Simulation summary

compound & symmetry & system & method & remark & result & measured \\
\hline
RbZnCO3F & P-6m2, No. 187 & - & r²SCAN & - & density 4.092 g/cm³; mean distance to the nearest neighbour 1.727 Å; lattice constant a 5.015 Å; lattice constant c 4.283 Å; mean distance from the Rb site to its 9 nearest neighbours 2.753 Å & - \\
Sc2Al2As3N & I4/mmm & - & GGA-PBEsol & without LO-TO splitting & highest zone-center phonon frequency 738 cm-1 & - \\
Al4Se3S & P3m1, No. 156 & -3% biaxial strain in the (0001) plane & r²SCAN & - & hole mass (harmonic mean over directions) 0.505 m_e & - \\
HfZrN2 & P4/mmm, No. 123 & -0.8% biaxial strain in the (001) plane & r²SCAN & - & calculated band gap 0.00 eV & - \\
AlInGa2O6 & P-3m1 & -0.5% biaxial strain in the (0001) plane & GGA-PBEsol & - & volume 10.6 Å³/atom & - \\
zinc-blende ZnS & F-43m, No. 216 & -1% uniaxial strain along [111] & GW (G₀W₀@PBE) & - & calculated band gap 3.31 eV & unstrained ZnS (sphalerite, F-43m): band gap 3.6 eV \\
In4Se3S & P3m1, No. 156 & -1% uniaxial strain along [1-100] & PBE+D3(BJ) & - & lattice constant a 3.960 Å; lattice constant c 16.46 Å; density 5.375 g/cm³; mean distance to the nearest neighbour 2.618 Å; shortest distance from S to its first shell of neighbours 2.551 Å; longest distance from S to its first shell of neighbours 2.557 Å & - \\
Ga3AlAs4 & Pm, No. 6 & - & SCAN & - & calculated band gap 0.67 eV & Ga0.75Al0.25As (alloy, F-43m): band gap 1.81 eV (film, 300 K, direct, reflectivity) \\
ZrBrCl & P4/nmm, No. 129 & - & SevenNet-l3i5 (machine-learned potential) & - & volume 24.9 Å³/atom & - \\
TaWO5 & Pmma & - & LDA & - & density of states within about 0.4 eV of the Fermi level 0.259 states/eV per atom & - \\
Nb2MoN3 & Immm & - & MACE-MPA-0 (machine-learned potential) & - & formation energy -0.65 eV/atom & - \\
Fe7Ge4 & P-6m2, No. 187 & - & LDA & - & net magnetic moment 1.07 μB/atom & - \\
TaNbWC3 & P-62c, No. 190 & - & PET-OMat-S (machine-learned potential) & - & formation energy -0.04 eV/atom & - \\
rock-salt indium(II) telluride & - & -3% uniaxial strain along [001] & PBE+D3(BJ) & - & density of states within about 0.2 eV of the Fermi level 0.466 states/eV per atom; mean Fermi velocity 9.555 10⁵ m/s; uniaxial stress, positive in tension -3.092 GPa & - \\
PtNiGe2 & P21/m & - & r2SCAN+rVV10 & - & density of states within about 0.2 eV of the Fermi level 0.345 states/eV per atom & - \\
Ga3AlP3As & Cm, No. 8 & - & PET-OMat-S (machine-learned potential) & - & volume 21.5 Å³/atom & - \\
ZnNiTe2 & P-3m1, No. 164 & - & GGA-PBEsol & - & formation energy -0.12 eV/atom & - \\
ScY2Al2N5 & R3m & - & GGA-PBE & - & mean electron effective mass 0.30 m_e & - \\
GeScInSe4 & I-4m2 & +3% biaxial strain in the (001) plane & GGA-PBEsol & - & lattice constant a 5.637 Å; lattice constant c 10.80 Å; density 5.305 g/cm³; mean distance to the nearest neighbour 2.673 Å; shortest distance from Sc to its first shell of neighbours 2.657 Å; longest distance from Sc to its first shell of neighbours 2.819 Å & - \\
Ge13Si3 & Cm, No. 8 & -1.5% uniaxial strain along [010], other dimensions held & Tersoff (force field) & - & energy relative to the unstrained cell 2.562 meV/atom; uniaxial stress, positive in tension -2.491 GPa & - \\
Ga5Al2P2As5 & R3m, No. 160 & - & GGA-PBE & - & hole mass (harmonic mean over directions) 0.137 m_e & - \\
AuSbZr2O6 & P4/mmm, No. 123 & - & GGA-PBEsol & - & formation energy -2.03 eV/atom & - \\
Na2VNO6 & R32 & - & GGA-PBEsol & - & lattice constant a 5.430 Å; lattice constant c 16.11 Å; density 2.506 g/cm³; mean distance to the nearest neighbour 1.627 Å & - \\
GdPr2Ni9 & R-3m, No. 166 & - & PBE+U & 4f levels left out & calculated gap between filled and empty bands at the mesh's k-points, which can be wider than the band gap (0 if under 0.1 eV) 0.00 eV & - \\